We ran HISS on NbO₂F (space group Imma, #74) and found that its average volume per atom is 14.9 Å³/atom.

When NiRuP (space group F-43m, #216) is calculated with HSE06 hybrid DFT, the average volume per atom is 12.5 Å³/atom.

When AlPd₂Fe₂ (space group R-3m, #166) is calculated with EAM (force field), the average volume per atom is 13.5 Å³/atom.

We ran HSE06+D3(BJ) on Sc₃BiSe₆ (space group Pm, #6) and found that its average volume per atom is 23.9 Å³/atom.